Calculated properties

Within r2SCAN, Y3LuCo4 in #8 is found to have a shortest distance from Co to its first shell of neighbours of 2.188 Å and a longest distance from Co to its first shell of neighbours of 2.196 Å. Zr2CoSi2 in C2/m was studied in r2SCAN, where its shortest distance from Co to its first shell of neighbours equals 2.255 Å and its longest distance from Co to its first shell of neighbours equals 2.405 Å.